First-principles data

Formula; System; Functional; Remark; Surface-normal component of the infrared intensity per cell [km/mol]
hydroxylated m-HfO2(001) with 7.6 bridging OH/nm²; "band of the O-H stretch of weakly hydrogen-bonded OH bonded to two Hf (one mode per cell) at the reacting site before the step O-H* + (O)2HfCl2* → (O)3HfCl* + HCl (earlier: HfCl4 binds at O-H and loses Cl as HCl, then the grafted group loses Cl as HCl to another O-H; one surface proton had also moved), 1.1 nm² per periodic cell"; PBEsol; not checked against measurements; 37
hydroxylated (101) face of α-cristobalite SiO2 with 4.9 OH nm⁻² present as single silanols; band of the O-H stretch of OH bonded to Hf and Si (one mode per cell) at the reacting site after the step O-HfCl3* + MeNH2 → O-HfCl2(NHMe)* + HCl (earlier: HfCl4 binds at O-H and loses Cl as HCl), 1.6 nm² per periodic cell; rev-vdW-DF2; "not checked against measurements; the product may have lower forms"; 14